First-principles data

PBE predicts that AgGaSeTe in Cc (-1.2% biaxial strain in the (001) plane) has a hole mass (harmonic mean over directions) of 0.104 m_e.
PBEsol gives Ga7P6As in R3m, No. 160 a hole mass (harmonic mean over directions) of 0.228 m_e.
PBE predicts that Ta2S5 in Pbam, No. 55 (remark: doubtful) has a hole mass (harmonic mean over directions) of 0.672 m_e.
r2SCAN gives InAl2P3 in P3m1, No. 156 (under biaxial strain of -3.6% in the (0001) plane) a hole mass (harmonic mean over directions) of 0.339 m_e, an energy relative to the unstrained cell of 33.84 meV/atom and a mean in-plane stress, positive in tension of -7.102 GPa.
PBE+D3(BJ) gives Li2PbGeS4 in I-4, No. 82 (under biaxial strain of -3% in the (001) plane) a hole mass (harmonic mean over directions) of 1.017 m_e.
PBEsol gives yttrium trichloride in P63/m, No. 176 (under uniaxial strain of -2.4% in the [0001] direction) (remark: doubtful) a hole mass (harmonic mean over directions) of 1.158 m_e.
r2SCAN predicts that Ba2SrTi3O9 in Cmmm (-0.8% uniaxial strain along [100]) (remark: doubtful) has a hole mass (harmonic mean over directions) of 1.178 m_e.
PBEsol predicts that KLaTi2O6 in Fm-3m, No. 225 (remark: doubtful) has a hole mass (harmonic mean over directions) of 1.378 m_e.
PBEsol gives Sb2Si2O7 in Fd-3m (remark: doubtful) a hole mass (harmonic mean over directions) of 1.902 m_e.
r²SCAN+SOC gives BaCaTi2O6 in Fm-3m (+1.5% biaxial strain in the (111) plane) (remark: doubtful: the result may have an error that comes from the set-up or the analysis) a hole mass (harmonic mean over directions) of 1.230 m_e.
TPSS gives BaSrHfTiO6 in Pmm2 (remark: doubtful) a hole mass (harmonic mean over directions) of 1.233 m_e.
PW91 predicts that rhombohedral Al4C3 in R-3m (-1.6% biaxial strain in the (0001) plane) has a hole mass (harmonic mean over directions) of 0.747 m_e, an energy relative to the unstrained cell of 8.249 meV/atom and a mean in-plane stress, positive in tension of -7.254 GPa.